DFT results

crystal, theory, remark, Allen-Feldman thermal conductivity at 300 K [W/(m K)], thermal diffusivity at 300 K [mm²/s]
a-Si0.59Sr0.33Ca0.08O0.65N0.63, r2SCAN+rVV10, a learned potential made the glass; this method failed its lab check; its conductivities tend to be low, 0.673, 0.349
amorphous Hf36Al35Zr29 oxynitride with 38% N, r2SCAN+rVV10, a learned potential made the glass; this method failed its lab check; its conductivities tend to be low, 0.859, 0.354
a-Se69As31, r2SCAN+rVV10, a learned potential made the glass; this method failed its lab check; its conductivities tend to be low, 0.149, 0.111
a-SiO2-GeO2-ZrO2 (molar ratio 58:30:12), r2SCAN+rVV10, a learned potential made the glass; the cells have voids; this method failed its lab check; its conductivities tend to be low, 0.678, 0.383
amorphous Zr53Ta47 oxide, r2SCAN+rVV10, a learned potential made the glass; this method failed its lab check; its conductivities tend to be low, 0.839, 0.351
"a-Ga2O3–In2O3–SiO2–ZnO (20.4 mol% Ga2O3, 20.4 mol% In2O3, 40.8 mol% SiO2, 18.3 mol% ZnO)", r2SCAN+rVV10, a learned potential made the glass; this method failed its lab check; its conductivities tend to be low, 0.687, 0.294
a-Se57As17Ge14Te12, r2SCAN+rVV10, a learned potential made the glass; this method failed its lab check; its conductivities tend to be low, 0.140, 0.109
a-Sb34Se25Te23Ge18, r2SCAN+rVV10, a learned potential made the glass; this method failed its lab check; its conductivities tend to be low, 0.160, 0.124
a-Se84As11Ge5, r2SCAN+rVV10, a learned potential made the glass; this method failed its lab check; its conductivities tend to be low, 0.138, 0.106
a-Si0.63Ca0.37O0.68N0.63, r2SCAN+rVV10, a learned potential made the glass; this method failed its lab check; its conductivities tend to be low, 0.926, 0.451
"a-Al2O3–HfO2–La2O3 (53.5 mol% Al2O3, 42.5 mol% HfO2, 3.9 mol% La2O3)", r2SCAN+rVV10, a learned potential made the glass; this method failed its lab check; its conductivities tend to be low, 1.01, 0.407
a-Se63Ge25Te12, r2SCAN+rVV10, a learned potential made the glass; this method failed its lab check; its conductivities tend to be low, 0.135, 0.109